First-principles data

r2SCAN+U run on triclinic copper uranium fluoride (CuUF6) (space group P-1) finished: electron effective mass at 8° from the a axis = 0.74 m_e, me* at 8° from [111] = 3.7 m_e
r2SCAN meta-GGA run on orthorhombic CCs2O3 (space group Pnma) finished: electron effective mass along a = 0.50 m_e, effective mass of electrons along the crystallographic b axis = 0.63 m_e, electron mass parallel to the c-axis = 0.66 m_e